Crystal	Case	Functional	Remark	Result
interstitial H atom near the interface of a SiO₂ layer on Ge(001)	7.2 Å into Ge, measured from interface 2, 2 Ge bonds (q = +1), 1 Ge bonds (q = -1)	TASK	one site in one model; the same calculation in HSE06 missed its lab check	effective U for charge state 0 -0.01 eV
interstitial O near the interface of amorphous HfO2 on amorphous InGaZn4O7	0.3 Å into the amorphous HfO2 from interface 2, bonded to 1 O at charge +2, bonded to 1 Hf + 1 In + 1 Zn at charge -2	HSE06	one site in one model; includes a wider rearrangement of the stack; the defect moves or rebonds away from this site; not converged with the cell's size; its depth differs with its charge; this method missed its lab check	effective U for charge state +1 0.97 eV; effective U for charge state 0 0.66 eV
single indium vacancy near the interface of fully strained In₀.₅Ga₀.₅As on (001)-oriented InP	d = 8.1 Å from interface 1 into In₀.₅Ga₀.₅As, NN: 4 As	TASK	one site in one model; the same calculation in HSE06 missed its lab check	effective U for charge state -2 0.26 eV
O vacancy near the interface of a-Al₂O₃ on ML WSe₂	2.1 Å from interface 1 in a-Al₂O₃, coordinated by 3 Al	HISS	one site in one model; not converged with the cell's size; a lower structure may be missing; the same calculation in HSE06 missed its lab check	effective U for charge state +1 -0.80 eV
S_O near the interface of monolayer WS₂ capped with amorphous HfO₂	1.3 Å from interface 1 in a-HfO₂, coordinated by 3 Hf	HISS	one site in one model; includes a wider rearrangement of the stack; the same calculation in HSE06 missed its lab check	effective U for charge state +1 -0.94 eV
near-interface interstitial H atom in the pseudomorphic Al₀.₅Ga₀.₅N-on-GaN(0001) stack	6.3 Å into Al₀.₅Ga₀.₅N off interface 1, where GaN presents its Ga face (0001) to Al₀.₅Ga₀.₅N, +1 configuration bonded to 1 Ga + 1 N, -1 configuration bonded to 1 Al + 2 Ga	r2SCAN	one site in one model; the H stays a proton, with its electrons on the stack's own atoms; its depth differs with its charge; the same calculation in HSE06 missed its lab check	effective U for charge state 0 -1.64 eV
Al substituting for Si near the SiO₂/Al₀.₂₅Ga₀.₇₅N interfaces on both polar faces	amorphous SiO₂ on Al₀.₂₅Ga₀.₇₅N(0001̄) (N face), interface no. 2, 1.9 Å from the interface into the SiO₂, nearest neighbours 1 N + 3 O	r2SCAN	one site in one model; includes a wider rearrangement of the stack; involves a charge at which the stack's own anions bond to each other; the same calculation in HSE06 missed its lab check	effective U for charge state 0 0.54 eV
interstitial H near the interface of HfO2/SiO2 on Si(001)	0.5 Å into the amorphous SiO2 from interface 4, the lower (001) face of Si against SiO2, bonded to 1 O at charge +1, bonded to 1 Si at charge -1	HISS	one site in one model; its rebonding leaves an atom further out short of a bond; its depth differs with its charge; the same calculation in HSE06 missed its lab check	effective U for charge state 0 -1.50 eV